## ligand redistribution Hf(CH3)3F(g) + Al(CH3)3(g) → Hf(CH3)4(g) + Al(CH3)2F(g)
collision-limit rate theory on r2SCAN-D4//ωB97X-D3(BJ) results
remark: not checked against measurements; no saddle was found, and the real rate may be far lower
log10 of an upper bound on the rate constant in cm³ molecule⁻¹ s⁻¹ (100 °C, high-pressure limit): -15.3
log10 of an upper bound on the rate constant in cm³ molecule⁻¹ s⁻¹ (200 °C, high-pressure limit): -14.0
log10 of an upper bound on the rate constant in cm³ molecule⁻¹ s⁻¹ (300 °C, high-pressure limit): -13.2
log10 of an upper bound on the rate constant in cm³ molecule⁻¹ s⁻¹ (400 °C, high-pressure limit): -12.6

## protolytic elimination of HF from In(OH)F2 + H2O to form In(OH)2F in the gas phase
collision-limit rate theory on r2SCAN-D4//ωB97X-D3(BJ) results
remark: the same calculation in ωB97M-V missed its lab check on rates; no saddle was found, and the real rate may be far lower
log10 of an upper bound on the rate constant in cm³ molecule⁻¹ s⁻¹ (100 °C, high-pressure limit): -13.3
log10 of an upper bound on the rate constant in cm³ molecule⁻¹ s⁻¹ (200 °C, high-pressure limit): -12.5
log10 of an upper bound on the rate constant in cm³ molecule⁻¹ s⁻¹ (300 °C, high-pressure limit): -12.0
log10 of an upper bound on the rate constant in cm³ molecule⁻¹ s⁻¹ (400 °C, high-pressure limit): -11.6

## ligand redistribution ScHCl2(g) + SiH4(g) → ScH2Cl(g) + SiH3Cl(g)
collision-limit rate theory on r2SCAN-D4//ωB97X-D3(BJ) results
remark: not checked against measurements; no saddle was found, and the real rate may be far lower
log10 of an upper bound on the rate constant in cm³ molecule⁻¹ s⁻¹ (100 °C, high-pressure limit): -29.5
log10 of an upper bound on the rate constant in cm³ molecule⁻¹ s⁻¹ (200 °C, high-pressure limit): -25.1
log10 of an upper bound on the rate constant in cm³ molecule⁻¹ s⁻¹ (300 °C, high-pressure limit): -22.1
log10 of an upper bound on the rate constant in cm³ molecule⁻¹ s⁻¹ (400 °C, high-pressure limit): -20.1

## protolytic elimination of HCl from Al(NH2)2Cl + NH3 to form Al(NH2)3 in the gas phase
collision-limit rate theory on PW6B95-D3(BJ)//ωB97X-D3(BJ) results
remark: the same calculation in ωB97M-V missed its lab check on rates; no saddle was found, and the real rate may be far lower
log10 of an upper bound on the rate constant in cm³ molecule⁻¹ s⁻¹ (100 °C, high-pressure limit): -21.0
log10 of an upper bound on the rate constant in cm³ molecule⁻¹ s⁻¹ (200 °C, high-pressure limit): -18.5
log10 of an upper bound on the rate constant in cm³ molecule⁻¹ s⁻¹ (300 °C, high-pressure limit): -16.9
log10 of an upper bound on the rate constant in cm³ molecule⁻¹ s⁻¹ (400 °C, high-pressure limit): -15.7

## homogeneous gas reaction in which Ru(CH2CHCH2)2 oxidatively adds HCl to afford RuH(CH2CHCH2)2Cl
collision theory for hard spheres 5 Å across results
remark: not checked against measurements; no saddle was found, and the real rate may be far lower; may be far slower at low pressure
log10 of an upper bound on the rate constant in cm³ molecule⁻¹ s⁻¹ (100 °C, high-pressure limit): -9.4
log10 of an upper bound on the rate constant in cm³ molecule⁻¹ s⁻¹ (200 °C, high-pressure limit): -9.3
log10 of an upper bound on the rate constant in cm³ molecule⁻¹ s⁻¹ (300 °C, high-pressure limit): -9.3
log10 of an upper bound on the rate constant in cm³ molecule⁻¹ s⁻¹ (400 °C, high-pressure limit): -9.3

## gas-phase ligand exchange Al(CH3CH(CH3)O)(CH3)2 + In(CH3)3 → Al(CH3)3 + In(CH3CH(CH3)O)(CH3)2
collision-limit rate theory on PW6B95-D3(BJ)//ωB97X-D3(BJ) results
remark: not checked against measurements; no saddle was found, and the real rate may be far lower
log10 of an upper bound on the rate constant in cm³ molecule⁻¹ s⁻¹ (100 °C, high-pressure limit): -20.8
log10 of an upper bound on the rate constant in cm³ molecule⁻¹ s⁻¹ (200 °C, high-pressure limit): -18.5
log10 of an upper bound on the rate constant in cm³ molecule⁻¹ s⁻¹ (300 °C, high-pressure limit): -17.1
log10 of an upper bound on the rate constant in cm³ molecule⁻¹ s⁻¹ (400 °C, high-pressure limit): -16.0

## the gas-phase protolysis InCl3 + (CH3)2NNH2 → In(CH3N(CH3)NH)Cl2 + HCl
collision-limit rate theory on ωB97M-V//ωB97X-D3(BJ) results
remark: this method missed its lab check on rates; no saddle was found, and the real rate may be far lower; the pair may be trapped as a complex
log10 of an upper bound on the rate constant in cm³ molecule⁻¹ s⁻¹ (100 °C, high-pressure limit): -21.8
log10 of an upper bound on the rate constant in cm³ molecule⁻¹ s⁻¹ (200 °C, high-pressure limit): -19.3
log10 of an upper bound on the rate constant in cm³ molecule⁻¹ s⁻¹ (300 °C, high-pressure limit): -17.8
log10 of an upper bound on the rate constant in cm³ molecule⁻¹ s⁻¹ (400 °C, high-pressure limit): -16.6

## gas-phase protolysis TiH2CpCl + H2 → TiH3Cp + HCl
collision-limit rate theory on CCSD(T)//ωB97X-D3(BJ) results
remark: the same calculation in ωB97M-V missed its lab check on rates; no saddle was found, and the real rate may be far lower
log10 of an upper bound on the rate constant in cm³ molecule⁻¹ s⁻¹ (100 °C, high-pressure limit): -37.3
log10 of an upper bound on the rate constant in cm³ molecule⁻¹ s⁻¹ (200 °C, high-pressure limit): -31.0
log10 of an upper bound on the rate constant in cm³ molecule⁻¹ s⁻¹ (300 °C, high-pressure limit): -26.9
log10 of an upper bound on the rate constant in cm³ molecule⁻¹ s⁻¹ (400 °C, high-pressure limit): -24.0

## ligand redistribution Zr(CH3)2F2(g) + Al(CH3)3(g) → Zr(CH3)3F(g) + Al(CH3)2F(g)
collision-limit rate theory on ωB97M-V//ωB97X-D3(BJ) results
remark: not checked against measurements; no saddle was found, and the real rate may be far lower
log10 of an upper bound on the rate constant in cm³ molecule⁻¹ s⁻¹ (100 °C, high-pressure limit): -13.8
log10 of an upper bound on the rate constant in cm³ molecule⁻¹ s⁻¹ (200 °C, high-pressure limit): -12.8
log10 of an upper bound on the rate constant in cm³ molecule⁻¹ s⁻¹ (300 °C, high-pressure limit): -12.0
log10 of an upper bound on the rate constant in cm³ molecule⁻¹ s⁻¹ (400 °C, high-pressure limit): -11.5

## ligand redistribution Hf(CH3O)2(CH3)2(g) + Al(CH3)3(g) → Hf(CH3O)(CH3)3(g) + Al(CH3O)(CH3)2(g)
collision-limit rate theory on PBE0-D3(BJ)//ωB97X-D3(BJ) results
remark: not checked against measurements; no saddle was found, and the real rate may be far lower; the pair may be trapped as a complex
log10 of an upper bound on the rate constant in cm³ molecule⁻¹ s⁻¹ (100 °C, high-pressure limit): -16.1
log10 of an upper bound on the rate constant in cm³ molecule⁻¹ s⁻¹ (200 °C, high-pressure limit): -14.6
log10 of an upper bound on the rate constant in cm³ molecule⁻¹ s⁻¹ (300 °C, high-pressure limit): -13.5
log10 of an upper bound on the rate constant in cm³ molecule⁻¹ s⁻¹ (400 °C, high-pressure limit): -12.8

## gas-phase protolysis Cu(hfac)(vtms) + N2H4 → Cu(NH2NH)(vtms) + Hhfac, Hhfac: hexafluoroacetylacetone (enol), hfac: hexafluoroacetylacetonate, vtms: vinyltrimethylsilane, SiC5H12
collision-limit rate theory on r2SCAN-D4//ωB97X-D3(BJ) results
remark: the same calculation in ωB97M-V missed its lab check on rates; no saddle was found, and the real rate may be far lower
log10 of an upper bound on the rate constant in cm³ molecule⁻¹ s⁻¹ (100 °C, high-pressure limit): -30.1
log10 of an upper bound on the rate constant in cm³ molecule⁻¹ s⁻¹ (200 °C, high-pressure limit): -25.3
log10 of an upper bound on the rate constant in cm³ molecule⁻¹ s⁻¹ (300 °C, high-pressure limit): -22.2
log10 of an upper bound on the rate constant in cm³ molecule⁻¹ s⁻¹ (400 °C, high-pressure limit): -20.0

## protolytic elimination of HCl from NiCl2 + H2O2 to form Ni(OOH)Cl in the gas phase
collision-limit rate theory on r2SCAN-D4//ωB97X-D3(BJ) results
remark: the same calculation in ωB97M-V missed its lab check on rates; no saddle was found, and the real rate may be far lower
log10 of an upper bound on the rate constant in cm³ molecule⁻¹ s⁻¹ (100 °C, high-pressure limit): -13.1
log10 of an upper bound on the rate constant in cm³ molecule⁻¹ s⁻¹ (200 °C, high-pressure limit): -12.2
log10 of an upper bound on the rate constant in cm³ molecule⁻¹ s⁻¹ (300 °C, high-pressure limit): -11.6
log10 of an upper bound on the rate constant in cm³ molecule⁻¹ s⁻¹ (400 °C, high-pressure limit): -11.1